First-principles data

Within GGA-PBEsol, ScTi3N4 in Pm-3m is found to have a crystallographic density D_x of 5.240 g/cm^3, a ⟨d_NN⟩ of 2.132 Å, a unit cell dimension a of 4.264 Å and a mean distance d_avg of the 6 nearest atoms from the Ti site of 2.132 Å.
HfZr3Au8 in Immm was studied in r²SCAN, where its crystallographic density D_x equals 15.05 g/cm^3, its ⟨d_NN⟩ equals 2.899 Å, its unit cell dimension a equals 5.050 Å, its unit-cell parameter b equals 8.776 Å, its unit cell dimension c equals 10.10 Å and its mean distance d_avg of the 10 nearest atoms from the Au site equals 2.918 Å.
Within GGA-PBEsol, monoclinic MoW5 in C2/m is found to have a crystallographic density D_x of 17.97 g/cm^3, a ⟨d_NN⟩ of 2.727 Å, a unit cell dimension a of 9.967 Å, a unit-cell parameter b of 3.151 Å, a unit cell dimension c of 6.295 Å and a lattice angle β of the conventional cell of 108.4 deg.
Within r²SCAN, monoclinic Ag2Cu3 in C2/m is found to have a crystallographic density D_x of 9.744 g/cm^3, a ⟨d_NN⟩ of 2.619 Å, a unit cell dimension a of 8.534 Å, a unit-cell parameter b of 3.795 Å, a unit cell dimension c of 5.997 Å and a lattice angle β of the conventional cell of 134.5 deg.